First-principles data

the B-O bond-breaking reaction of water with the borosilicate glass model B(OH)F-OSi(OH)$_3$ in aqueous solution (aided by H$_3$PO$_4$) (associative attack at 1 molar etchant, with 3 more water molecules included explicitly) was studied in ωB97M-V/SMD//B3LYP-D4 (remark: this method missed its lab check; rough, as its top isn't a saddle), where its ΔG‡ at 25 °C (maximum rise in G from the reactants or any prior on- or off-path minimum) equals 46.9 kJ/mol, its log10(k$_{Eyring}$/s⁻¹) per bond at 25 °C with 1 mol/L etchant equals 4.6 and its log_10 of the per-bond second-order Eyring rate constant (M⁻¹ s⁻¹) at 25 °C in the dilute limit equals 6.3.
An O atom (bonded to 1 In, 1 Ga and 1 Zn; 3.81 Å from the defect) at an O vacancy (charge 0; the missing O was bonded to 3 In and 1 Zn; nearest metals Zn at 1.9 Å, In at 1.9 Å, In at 2.1 Å, In at 2.3 Å and Ga at 3.3 Å) in amorphous In-Ga-Zn oxide (In:Ga:Zn = 2:1:3) was studied in LAK on r²SCAN geometries (remark: such values missed their lab check; a learned potential made the glass), where its ¹⁷O C_Q equals 4.76 MHz.